DFT results

Task: estimate the PBEsol result for the strontium hafnium bismuth antimonide SrHfBiSb5 [#123] (remark: doubtful: the cell and its end members may not have kept one structure).
Answer: mixing enthalpy with respect to P4/mmm SrHfBi6 and P4/mmm SrHfSb6 -0.214 meV per atom